Calculated properties

Crystal & Method & Mo-Br bond length in the transition state (breaking bond) [Å] & Br-Si bond length in the transition state (forming bond) [Å] & Imaginary frequency of the transition state (magnitude, rigid slab) [cm⁻¹] & net Bader charge on the adsorbate in the activated complex [e] & ZPE correction to the forward barrier [eV] \\
\hline
MoO2Br2* + SiCl3* → MoO2Br* + SiBrCl3* on the Mo/Si-terminated tetragonal MoSi2(110) surface & rev-vdW-DF2 & 3.41 & 3.35 & 61 & -1.97 & -0.02 \\